First-principles data

Compound, System, Theory, Remark, Result
oxygen vacancy with 2 adjacent Hf replaced by 2 La near the interface between amorphous HfO₂ and amorphous InGaZnO₄, 0.0 Å from interface 1 on the amorphous HfO₂ side, HSE06, one site in one model; includes a wider rearrangement of the stack; a lower structure may be missing; a hybrid's energy for a metal is a doubtful reference; not checked against measurements, passivation reaction energy (negative if exothermic) exchanging atoms with double hcp La and hcp Hf (Fermi level at mid-gap of amorphous InGaZnO4) 4.02 eV
an O vacancy with 2 La in place of 2 Hf beside it near the interface of amorphous HfO2 on amorphous InGa3Zn2O8, 0.2 Å into the amorphous HfO2 from interface 1, HSE06, one site in one model; includes a wider rearrangement of the stack; a lower structure may be missing; a hybrid's energy for a metal is a doubtful reference; not checked against measurements, passivation reaction energy (negative if exothermic) exchanging atoms with double hcp La and hcp Hf (Fermi level at mid-gap of amorphous InGa3Zn2O8) 3.99 eV